[HSE06+D3] gold monoiodide in P4_2/ncm, #138: formation energy = 0.02 eV/atom [observed: formation enthalpy = 0.8 kJ/mol (298 K)]